Crystal	Space group	observed	Method	Calculated least direct gap with spin-orbit coupling [eV]
defect chalcopyrite In<sub>2</sub>CdTe<sub>4</sub>	I-4	smallest direct gap = 1.25 eV (293 K, unpolarized, optical absorption)	r2SCAN+rVV10	1.07